We ran r2SCAN0 on Cu2ScGaO4 (space group P-3m1, #164) and found that its calculated widest band gap in the vicinity of the Fermi level is 3.377 eV and its calculated HOMO-LUMO gap is 3.377 eV.